Simulation summary

H-transfer step from adsorbed CHNH2 to the Mo(110) surface, CHNH2* → CHNH* + H* | harmonic transition-state theory on RPBE//rev-vdW-DF2 | log10 of the forward rate constant in s⁻¹ (200 °C) 6.0 | log10 of the forward rate constant in s⁻¹ (300 °C) 7.3 | log10 of the forward rate constant in s⁻¹ (400 °C) 8.2 | log10 of the backward rate constant in s⁻¹ (300 °C, per site at unit coverages) -2.8
the reaction SiHI* → SiI* + H* on Si-terminated Mo5Si3(110) | harmonic transition-state theory on rev-vdW-DF2 (remark: this method missed its lab check on barriers) | log10 of the forward rate constant in s⁻¹ (200 °C) 7.1 | log10 of the forward rate constant in s⁻¹ (300 °C) 8.1 | log10 of the forward rate constant in s⁻¹ (400 °C) 8.7 | log10 of the backward rate constant in s⁻¹ (300 °C, per site at unit coverages) 5.9
the reaction Ti(N(CH3)2)2(Cp)* → Ti(N(CH3)2)2* + (Cp)* on Si-terminated C54-TiSi2(111) | harmonic transition-state theory on RPBE//rev-vdW-DF2 (remark: the barrier may be too low, as DFT didn't follow the whole path; DFT didn't follow the whole path) | log10 of the forward rate constant in s⁻¹ (200 °C) 2.8 | log10 of the forward rate constant in s⁻¹ (300 °C) 4.8 | log10 of the forward rate constant in s⁻¹ (400 °C) 6.2
the reaction COOH* → CO2* + H* on Si-terminated PtSi(011) (axes b < a < c) | harmonic transition-state theory on rev-vdW-DF2 (remark: this method missed its lab check on barriers) | log10 of the forward rate constant in s⁻¹ (200 °C) 5.9 | log10 of the forward rate constant in s⁻¹ (300 °C) 6.8 | log10 of the forward rate constant in s⁻¹ (400 °C) 7.5 | log10 of the backward rate constant in s⁻¹ (300 °C, per site at unit coverages) 1.9
dissociation of adsorbed SiH3F into adsorbed SiH3 and F on Mo/Si-terminated tetragonal MoSi2(110) | harmonic transition-state theory on RPBE//rev-vdW-DF2 (remark: it probably has a faster way to split) | log10 of the forward rate constant in s⁻¹ (200 °C) 5.1 | log10 of the forward rate constant in s⁻¹ (300 °C) 6.5 | log10 of the forward rate constant in s⁻¹ (400 °C) 7.4 | log10 of the backward rate constant in s⁻¹ (300 °C, per site at unit coverages) 9.5 | log10 of the reaction probability per collision from the gas (300 °C) -3.8
reaction chain-C6* → CCCC* + C2* on Ru/Si-terminated CsCl-type RuSi(110), chain-C6: a chain of bare carbon atoms | harmonic transition-state theory on rev-vdW-DF2 (remark: this method missed its lab check on barriers; the surface itself rearranges; a much lower path may exist) | log10 of the forward rate constant in s⁻¹ (200 °C) -7.6 | log10 of the forward rate constant in s⁻¹ (300 °C) -4.1 | log10 of the forward rate constant in s⁻¹ (400 °C) -1.7 | log10 of the backward rate constant in s⁻¹ (300 °C, per site at unit coverages) 4.1
reaction Hf(Cp)* → Hf* + (Cp)* on Hf/N-terminated HfN(100) | harmonic transition-state theory on rev-vdW-DF2 (remark: this method missed its lab check on barriers; the program warned about an electronic state; the saddle has no imaginary mode on a rigid slab; close to its periodic image, so may depend on the cell's size; a much lower path may exist) | log10 of the forward rate constant in s⁻¹ (200 °C) -4.1 | log10 of the forward rate constant in s⁻¹ (300 °C) -1.2 | log10 of the forward rate constant in s⁻¹ (400 °C) 0.9 | log10 of the backward rate constant in s⁻¹ (300 °C, per site at unit coverages) 7.5
the reaction CH3C(CH2)(CH3)N* → CH3C(CH2)CH3* + N* on W(110) | harmonic transition-state theory on rev-vdW-DF2 (remark: this method missed its lab check on barriers) | log10 of the forward rate constant in s⁻¹ (200 °C) 6.4 | log10 of the forward rate constant in s⁻¹ (300 °C) 7.6 | log10 of the forward rate constant in s⁻¹ (400 °C) 8.5 | log10 of the backward rate constant in s⁻¹ (300 °C, per site at unit coverages) 2.4